Calculated properties

amorphous SiO2 with 4.1 OH per nm², reaction Ru(tmm)(CO)3 → Ru(tmm)(CO)2* + CO (Ru(tmm)(CO)3 = tricarbonyl(trimethylenemethane)ruthenium) at a full inhibitor layer of methanesulfonic acid (bound by MeSO3H + OH* → CH3SO3* + H2O; 3.4 per nm²), 1.45 nm² cell, gas at 10 Pa by transition-state theory on optB88-vdW//r²SCAN+rVV10 (remark: not checked against measurements; from a constrained structure, not a true saddle; one patch of a glass that a learned potential made; the constraint may raise the top; the slab has a lower form; with estimated vibrations) => log10 of the site-normalised net rate (s⁻¹) at 150 °C, parallel reactions not considered -30.6, log10 of the site-normalised net rate (s⁻¹) at 250 °C, parallel reactions not considered -25.1, log10 of the site-normalised net rate (s⁻¹) at 350 °C, parallel reactions not considered -21.3